First-principles data

Calculations on In2Al2P3As (P3m1) (on the lattice of Ga2Al2P3As) with LDA yield a calculated min. direct gap of 1.299 eV. With PET-MAD-S 1.6+D3(BJ) (machine-learned potential), we obtain for HfZr₃O₈ (I4̄2m) a volume per atom of 11 A^3/atom. With r2SCAN, we obtain for Sn₃Si₁₁ (I4̄m2) a heat of formation of 0.1 eV atom⁻¹. With optB88-vdW, we obtain for Ti₃Ir₂Ge₃ (P6̄2m) (remark: doubtful: it includes the strain energy of another functional's geometry) a heat of formation of -0.5 eV atom⁻¹. Calculations on La₂AgIn₃ (P3m1) (under 1.5 GPa) with r2SCAN yield a ΔV/V0 of -2.492 %. Calculations on K2AgNbO4 (I-4) with PBEsol yield a lowest optical phonon frequency at Γ (imaginary shown as negative) of 55.98 cm-1, an average ε∞ of 3.296, a long-wavelength refractive index n∞ averaged over polarisation directions of 1.815 and a birefringence Δn (ne − no) of 0.038. Calculations on BaAu2O2 (I41/amd) with LDA yield a CBM effective mass of 0.30 mₑ. Calculations on TaNb₂Mn₃ (P4/mmm) with r2SCAN yield a heat of formation of 0.0 eV atom⁻¹.